Simulation summary

formula  space group  functional  color coordinate L*  a*  b* coordinate in CIELAB colour space  C*_ab
AlBa2CuZn6  R-3m, rhombohedral  r2SCAN  83  -2  2  3